Simulation summary

Calculations on LiCuF2 [R-3m] with the relaxation of a second structure type (r²SCAN) yield a ΔEg (DFT) on going to the chalcopyrite phase of -2.10 eV and a ΔV/V0 (original phase → chalcopyrite) of 9.9 %.